crystal, functional, E − E_start [eV]
"HfO2: monoclinic HfO2 with 2 Al added, and 2 Hf and 1 O removed, structure 0baa41", DFT (r2SCAN), -0.78